Q: What does r2SCAN molecular dynamics give for one impact of a neutral 5 eV Cl atom on bare Si(100), with buckled dimers (p(2×2)) (incident along the normal, on a line that passes 1.79 Å from Si at the top and 0.84 Å from Si 1.4 Å below the top, slab at 0 K) (remark: one trajectory, not a mean)?
A: The greatest depth of the Cl (below the host's highest atom, negative above it) is 0.56 Å, the closest approach of the projectile to any Si atom is 1.76 Å and the greatest recoil energy of any of the slab's Si atoms is 2.95 eV.